First-principles data

r2SCAN+rVV10 predicts that the reaction AlMe2(OiPr) → AlMe(OiPr)* + Me* (AlMe2(OiPr) = isopropoxodimethylaluminium) at a full inhibitor layer of acetylacetone (enol) (bound by Hacac → C5H7O2* + ½ H2; 2.5 per nm²), less one molecule per cell, on bare Ru(0001) (1.57 nm² cell) has a reacting Al–C bond distance at the saddle point of 2.05 angstrom, a reacting Al–Ru bond distance at the saddle point of 3.14 angstrom and a reacting C–Ru bond distance at the saddle point of 3.22 angstrom.

r2SCAN+rVV10 gives the reaction AlMe2(OiPr) → AlC4H10O* + CH3* (AlMe2(OiPr) = isopropoxodimethylaluminium) at a full inhibitor layer of bis(dimethylamino)dimethylsilane (bound by SiMe2(NMe2)2 → SiC4H12N* + C2H6N*; 1.3 per nm²), less one molecule per cell, on bare W(110) (1.48 nm² cell) a reacting Al–C bond distance at the saddle point of 2.42 angstrom, a reacting Al–W bond distance at the saddle point of 2.71 angstrom and a reacting C–W bond distance at the saddle point of 2.32 angstrom.